DFT results

At the r2SCAN+rVV10 on rev-vdW-DF2 geometries level, an ordered monolayer of the alkyne C14H26 (R-C≡CH → RCC* + ½ H2, R = dodecyl) on bare Co(0001) surface (4.76 molecules/nm², 1 per cell) (remark: not checked against measurements; uncertain by about 0.2 μB) shows a Δμ_spin of the ferromagnetic slab (coated − uncoated) of -0.5 μB per molecule.